First-principles data

Crystal, Space group, System, Method, Result
RuNi₃Si₄, "Pm, monoclinic", -, GFN1-xTB (tight binding), minimum optical phonon frequency ω_min at the Γ point (imaginary modes negative) 82.30 1/cm
Cu₂NiTi₃S₈, "R3̄m, rhombohedral", "biaxial ε_∥ = -1.6%, (0001) plane", GGA-PBE, (0001) out-of-plane strain 1.342 %
Nb₄W₃Mo, "Pm, monoclinic", -, GGA-PBEsol, electronic DOS in a window of about ±0.2 eV centered on the Fermi energy 0.630 states/eV per atom
NbZrSi₂O₈, "I4̄m2, tetragonal", "biaxial ε_∥ = -3%, (110) plane", GGA-PBEsol, average in-plane stress (tensile positive) -9.553 GPa
MgCdZn₂O₄, "Pm, monoclinic", -, r²SCAN+rVV10, "calculated direct gap E_g,dir 1.141 eV"
Ruddlesden-Popper Sr₃Mn₂O₇, -, -, PET-OMat-S (machine-learned potential), average volume per atom 13 A^3/atom
PbZnO₂, "P4mm, tetragonal", -, HSE03, calculated energy gap 2.5 eV
Ge2InGaTe5, P3m1, -, rev-vdW-DF2, lattice constant a 4.201 Å; lattice constant c 16.63 Å; calculated density 6.323 g/cm^3; average nearest-neighbor distance ⟨d_NN⟩ 2.889 Å; minimum distance from Ge to its nearest neighbors 2.908 Å; maximum first-shell bond length around germanium 3.025 Å
CdTiCl₆, -, "isolated sheet, ε_biax = +0.8% in plane", GGA-PBEsol, "calculated direct gap E_g,dir 2.051 eV"
gamma-VH₂, -, -, DFT-LDA, electronic DOS in a window of about ±0.2 eV centered on the Fermi energy 0.451 states/eV per atom; mean carrier speed at the Fermi energy 3.592 10⁵ m/s
SnZn₃O₄, "Cm, monoclinic", -, GGA-PBEsol, calculated density 6.025 g/cm^3; average nearest-neighbor distance ⟨d_NN⟩ 1.992 Å; lattice constant a 12.24 Å; b 3.353 Å; lattice constant c 5.509 Å; cell angle beta (conventional cell) 112.5 °
RuCo₃GeSi₃, "R3, rhombohedral", -, GGA-PBEsol, magnetic moment 0.1 μ_B/atom